Task: estimate the r2SCAN+rVV10//rev-vdW-DF2 result for AlH2(N(CH3)2) on Mo(110) (remark: the same calculation in rev-vdW-DF2 missed its lab check on binding energies).
Answer: harmonic Gibbs free energy of adsorption at 10 Pa and 200 °C -2.20 eV, harmonic Gibbs free energy of adsorption at 10 Pa and 300 °C -1.92 eV and harmonic Gibbs free energy of adsorption at 10 Pa and 400 °C -1.64 eV

Task: estimate the rev-vdW-DF2 result for the Zn(C2H5)F adsorbate on Ru(0001) (remark: this method missed its lab check on binding energies).
Answer: harmonic Gibbs free energy of adsorption at 10 Pa and 200 °C -0.28 eV, harmonic Gibbs free energy of adsorption at 10 Pa and 300 °C -0.04 eV and harmonic Gibbs free energy of adsorption at 10 Pa and 400 °C 0.20 eV

Task: estimate the optB88-vdW//rev-vdW-DF2 result for CH3C(CH2)OH on Al-terminated RuAl(100) (remark: the same calculation in rev-vdW-DF2 missed its lab check on binding energies).
Answer: harmonic Gibbs free energy of adsorption at 10 Pa and 200 °C -0.15 eV, harmonic Gibbs free energy of adsorption at 10 Pa and 300 °C 0.13 eV and harmonic Gibbs free energy of adsorption at 10 Pa and 400 °C 0.41 eV

Q: What does r2SCAN+rVV10//rev-vdW-DF2 give for the CHCOH adsorbate on Ir(211) (remark: the same calculation in rev-vdW-DF2 missed its lab check on binding energies)?
A: The harmonic Gibbs free energy of adsorption at 10 Pa and 200 °C is -3.11 eV, the harmonic Gibbs free energy of adsorption at 10 Pa and 300 °C is -2.82 eV and the harmonic Gibbs free energy of adsorption at 10 Pa and 400 °C is -2.54 eV.

Q: What does r2SCAN+rVV10//rev-vdW-DF2 give for SiBrI3 adsorbate on the silicon-terminated (111) face of TiSi2 in the C54 structure (remark: the same calculation in rev-vdW-DF2 missed its lab check on binding energies)?
A: The harmonic Gibbs free energy of adsorption at 10 Pa and 200 °C is 0.66 eV, the harmonic Gibbs free energy of adsorption at 10 Pa and 300 °C is 0.93 eV and the harmonic Gibbs free energy of adsorption at 10 Pa and 400 °C is 1.20 eV.

Q: What does optB88-vdW//rev-vdW-DF2 give for CO2 on the mixed aluminum/nickel-terminated NiAl (110) surface (remark: the same calculation in rev-vdW-DF2 missed its lab check on binding energies)?
A: The harmonic Gibbs free energy of adsorption at 10 Pa and 200 °C is 0.43 eV, the harmonic Gibbs free energy of adsorption at 10 Pa and 300 °C is 0.67 eV and the harmonic Gibbs free energy of adsorption at 10 Pa and 400 °C is 0.92 eV.

Q: What does rev-vdW-DF2 give for Mo((CH3)3CN)2(N(CH3)2)2 adsorbed on Mo/Si-terminated tetragonal MoSi2(110) (remark: this method missed its lab check on binding energies)?
A: The harmonic Gibbs free energy of adsorption at 10 Pa and 200 °C is -1.23 eV, the harmonic Gibbs free energy of adsorption at 10 Pa and 300 °C is -0.82 eV and the harmonic Gibbs free energy of adsorption at 10 Pa and 400 °C is -0.41 eV.

Q: What does r2SCAN+rVV10//rev-vdW-DF2 give for SiH3N(C(CH3)(NCH3))(CH3) adsorbed on Ni/Si-terminated NiSi(010) (axes b < a < c) (remark: the same calculation in rev-vdW-DF2 missed its lab check on binding energies)?
A: The harmonic Gibbs free energy of adsorption at 10 Pa and 200 °C is -0.90 eV, the harmonic Gibbs free energy of adsorption at 10 Pa and 300 °C is -0.57 eV and the harmonic Gibbs free energy of adsorption at 10 Pa and 400 °C is -0.24 eV.

Q: What does optB88-vdW//rev-vdW-DF2 give for HF adsorbed on Si-terminated IrSi(011) (axes b < a < c) (remark: the same calculation in rev-vdW-DF2 missed its lab check on binding energies)?
A: The harmonic Gibbs free energy of adsorption at 10 Pa and 200 °C is 0.61 eV, the harmonic Gibbs free energy of adsorption at 10 Pa and 300 °C is 0.80 eV and the harmonic Gibbs free energy of adsorption at 10 Pa and 400 °C is 0.99 eV.

Task: estimate the optB88-vdW//rev-vdW-DF2 result for the H2O adsorbate on Cu(111) (remark: the same calculation in rev-vdW-DF2 missed its lab check on binding energies).
Answer: harmonic Gibbs free energy of adsorption at 10 Pa and 200 °C 0.68 eV, harmonic Gibbs free energy of adsorption at 10 Pa and 300 °C 0.87 eV and harmonic Gibbs free energy of adsorption at 10 Pa and 400 °C 1.06 eV

Task: estimate the rev-vdW-DF2 result for PH3 adsorbed on Si-terminated CoSi2(111) (remark: this method missed its lab check on binding energies).
Answer: harmonic Gibbs free energy of adsorption at 10 Pa and 200 °C 0.01 eV, harmonic Gibbs free energy of adsorption at 10 Pa and 300 °C 0.26 eV and harmonic Gibbs free energy of adsorption at 10 Pa and 400 °C 0.50 eV

Task: estimate the optB88-vdW//rev-vdW-DF2 result for SiI2 on the mixed cobalt/silicon-terminated CoSi (100) surface (remark: the same calculation in rev-vdW-DF2 missed its lab check on binding energies; some starts fell apart, so it may be short-lived).
Answer: harmonic Gibbs free energy of adsorption at 10 Pa and 200 °C -2.06 eV, harmonic Gibbs free energy of adsorption at 10 Pa and 300 °C -1.79 eV and harmonic Gibbs free energy of adsorption at 10 Pa and 400 °C -1.52 eV

Q: What does optB88-vdW//rev-vdW-DF2 give for Hf(CH3)2Cp2 adsorbed on Hf/N-terminated HfN(100) (remark: the same calculation in rev-vdW-DF2 missed its lab check on binding energies; the program warned about an electronic state)?
A: The harmonic Gibbs free energy of adsorption at 10 Pa and 200 °C is 0.11 eV, the harmonic Gibbs free energy of adsorption at 10 Pa and 300 °C is 0.39 eV and the harmonic Gibbs free energy of adsorption at 10 Pa and 400 °C is 0.66 eV.

Task: estimate the optB88-vdW//rev-vdW-DF2 result for NH3 adsorbed on Si-terminated PtSi(011) (axes b < a < c) (remark: the same calculation in rev-vdW-DF2 missed its lab check on binding energies).
Answer: harmonic Gibbs free energy of adsorption at 10 Pa and 200 °C 0.03 eV, harmonic Gibbs free energy of adsorption at 10 Pa and 300 °C 0.25 eV and harmonic Gibbs free energy of adsorption at 10 Pa and 400 °C 0.48 eV

Task: estimate the optB88-vdW//rev-vdW-DF2 result for Al(N(CH3)2)2Cl(ads) on Al3Ti(110) (Al termination) (remark: the same calculation in rev-vdW-DF2 missed its lab check on binding energies).
Answer: harmonic Gibbs free energy of adsorption at 10 Pa and 200 °C -1.26 eV, harmonic Gibbs free energy of adsorption at 10 Pa and 300 °C -0.94 eV and harmonic Gibbs free energy of adsorption at 10 Pa and 400 °C -0.63 eV

Task: estimate the optB88-vdW//rev-vdW-DF2 result for CpH* on Rh(111) (remark: the same calculation in rev-vdW-DF2 missed its lab check on binding energies).
Answer: harmonic Gibbs free energy of adsorption at 10 Pa and 200 °C -0.84 eV, harmonic Gibbs free energy of adsorption at 10 Pa and 300 °C -0.56 eV and harmonic Gibbs free energy of adsorption at 10 Pa and 400 °C -0.28 eV

Task: estimate the optB88-vdW//rev-vdW-DF2 result for Al(C2H5)2(CH3) on Al-terminated Al3Ta(110) (remark: the same calculation in rev-vdW-DF2 missed its lab check on binding energies).
Answer: harmonic Gibbs free energy of adsorption at 10 Pa and 200 °C 0.24 eV, harmonic Gibbs free energy of adsorption at 10 Pa and 300 °C 0.56 eV and harmonic Gibbs free energy of adsorption at 10 Pa and 400 °C 0.87 eV

Q: What does optB88-vdW//rev-vdW-DF2 give for C2H6* on the Mo/N-terminated β-Mo2N(001) surface (remark: the same calculation in rev-vdW-DF2 missed its lab check on binding energies)?
A: The harmonic Gibbs free energy of adsorption at 10 Pa and 200 °C is 0.64 eV, the harmonic Gibbs free energy of adsorption at 10 Pa and 300 °C is 0.85 eV and the harmonic Gibbs free energy of adsorption at 10 Pa and 400 °C is 1.05 eV.

Q: What does rev-vdW-DF2 give for Si3H8 adsorbed on Sc/Si-terminated ScSi(010) (axes c < a < b) (remark: this method missed its lab check on binding energies; some starts fell apart, so it may be short-lived)?
A: The harmonic Gibbs free energy of adsorption at 10 Pa and 200 °C is -0.83 eV, the harmonic Gibbs free energy of adsorption at 10 Pa and 300 °C is -0.51 eV and the harmonic Gibbs free energy of adsorption at 10 Pa and 400 °C is -0.19 eV.

Q: What does RPBE//rev-vdW-DF2 give for Br atom adsorbed on the W(110) surface (remark: the same calculation in rev-vdW-DF2 missed its lab check on binding energies)?
A: The harmonic Gibbs free energy of adsorption at 10 Pa and 200 °C is -2.29 eV, the harmonic Gibbs free energy of adsorption at 10 Pa and 300 °C is -2.08 eV and the harmonic Gibbs free energy of adsorption at 10 Pa and 400 °C is -1.87 eV.

Q: What does RPBE//rev-vdW-DF2 give for MoCl4 on Si-terminated Mo3Si(110) (remark: the same calculation in rev-vdW-DF2 missed its lab check on binding energies)?
A: The harmonic Gibbs free energy of adsorption at 10 Pa and 200 °C is 0.03 eV, the harmonic Gibbs free energy of adsorption at 10 Pa and 300 °C is 0.33 eV and the harmonic Gibbs free energy of adsorption at 10 Pa and 400 °C is 0.62 eV.

Task: estimate the optB88-vdW//rev-vdW-DF2 result for SiClF3 on Si-terminated tetragonal WSi2(112) (remark: the same calculation in rev-vdW-DF2 missed its lab check on binding energies).
Answer: harmonic Gibbs free energy of adsorption at 10 Pa and 200 °C 0.80 eV, harmonic Gibbs free energy of adsorption at 10 Pa and 300 °C 1.03 eV and harmonic Gibbs free energy of adsorption at 10 Pa and 400 °C 1.25 eV

Q: What does rev-vdW-DF2 give for N2 on Si-terminated NbSi2(10-12) (remark: this method missed its lab check on binding energies)?
A: The harmonic Gibbs free energy of adsorption at 10 Pa and 200 °C is 0.66 eV, the harmonic Gibbs free energy of adsorption at 10 Pa and 300 °C is 0.88 eV and the harmonic Gibbs free energy of adsorption at 10 Pa and 400 °C is 1.09 eV.

Task: estimate the optB88-vdW//rev-vdW-DF2 result for the CH2C(OH)CHCO adsorbate on Ni(111) (remark: the same calculation in rev-vdW-DF2 missed its lab check on binding energies).
Answer: harmonic Gibbs free energy of adsorption at 10 Pa and 200 °C -0.88 eV, harmonic Gibbs free energy of adsorption at 10 Pa and 300 °C -0.57 eV and harmonic Gibbs free energy of adsorption at 10 Pa and 400 °C -0.27 eV

Q: What does optB88-vdW//rev-vdW-DF2 give for Al(EtCp) adsorbed on Al/Ir-terminated IrAl(110) (remark: the same calculation in rev-vdW-DF2 missed its lab check on binding energies)?
A: The harmonic Gibbs free energy of adsorption at 10 Pa and 200 °C is -2.11 eV, the harmonic Gibbs free energy of adsorption at 10 Pa and 300 °C is -1.82 eV and the harmonic Gibbs free energy of adsorption at 10 Pa and 400 °C is -1.55 eV.

Task: estimate the rev-vdW-DF2 result for AlCl on the mixed aluminum/scandium-terminated Al3Sc (111) surface (remark: this method missed its lab check on binding energies).
Answer: harmonic Gibbs free energy of adsorption at 10 Pa and 200 °C -0.83 eV, harmonic Gibbs free energy of adsorption at 10 Pa and 300 °C -0.60 eV and harmonic Gibbs free energy of adsorption at 10 Pa and 400 °C -0.37 eV

Q: What does rev-vdW-DF2 give for HCl adsorbed on Al/Rh-terminated RhAl(110) (remark: this method missed its lab check on binding energies; some starts fell apart, so it may be short-lived)?
A: The harmonic Gibbs free energy of adsorption at 10 Pa and 200 °C is 0.67 eV, the harmonic Gibbs free energy of adsorption at 10 Pa and 300 °C is 0.86 eV and the harmonic Gibbs free energy of adsorption at 10 Pa and 400 °C is 1.05 eV.

Task: estimate the rev-vdW-DF2 result for SiH3I on Si-terminated TaSi2(10-12) (remark: this method missed its lab check on binding energies).
Answer: harmonic Gibbs free energy of adsorption at 10 Pa and 200 °C 0.73 eV, harmonic Gibbs free energy of adsorption at 10 Pa and 300 °C 0.95 eV and harmonic Gibbs free energy of adsorption at 10 Pa and 400 °C 1.17 eV

Q: What does RPBE//rev-vdW-DF2 give for CF2CCHC(CF2)OH adsorbed on Al-terminated θ-CuAl2(001) (remark: the same calculation in rev-vdW-DF2 missed its lab check on binding energies; some starts fell apart, so it may be short-lived)?
A: The harmonic Gibbs free energy of adsorption at 10 Pa and 200 °C is -0.37 eV, the harmonic Gibbs free energy of adsorption at 10 Pa and 300 °C is -0.04 eV and the harmonic Gibbs free energy of adsorption at 10 Pa and 400 °C is 0.29 eV.

Task: estimate the rev-vdW-DF2 result for Al(C2H5)Cl2 adsorbed on Al-terminated γ-TiAl(110) (remark: this method missed its lab check on binding energies).
Answer: harmonic Gibbs free energy of adsorption at 10 Pa and 200 °C -0.47 eV, harmonic Gibbs free energy of adsorption at 10 Pa and 300 °C -0.20 eV and harmonic Gibbs free energy of adsorption at 10 Pa and 400 °C 0.07 eV

Q: What does optB88-vdW//rev-vdW-DF2 give for CH2CHCHCH2 on the mixed nitrogen/titanium-terminated TiN (100) surface (remark: the same calculation in rev-vdW-DF2 missed its lab check on binding energies)?
A: The harmonic Gibbs free energy of adsorption at 10 Pa and 200 °C is 0.08 eV, the harmonic Gibbs free energy of adsorption at 10 Pa and 300 °C is 0.36 eV and the harmonic Gibbs free energy of adsorption at 10 Pa and 400 °C is 0.63 eV.

Q: What does optB88-vdW//rev-vdW-DF2 give for ring-closed C(CH2CH3)CH2CH2CH2CH adsorbed on the silicon-terminated (111) face of NiSi2 (remark: the same calculation in rev-vdW-DF2 missed its lab check on binding energies)?
A: The harmonic Gibbs free energy of adsorption at 10 Pa and 200 °C is 0.26 eV, the harmonic Gibbs free energy of adsorption at 10 Pa and 300 °C is 0.56 eV and the harmonic Gibbs free energy of adsorption at 10 Pa and 400 °C is 0.86 eV.